DFT results

1. Au2CuInSn4 (space group P2/m), under uniaxial strain of +2.25% in the [100] direction: r2SCAN D(E) averaged from about 0.2 eV below to about 0.2 eV above EF 0.408 states/eV per atom, energy relative to the unstrained structure 1.944 meV/atom, uniaxial stress (tension positive) 1.211 GPa
2. TaWAs4 (space group Cmmm): PBEsol D(E) averaged from about 0.2 eV below to about 0.2 eV above EF 0.466 states/eV per atom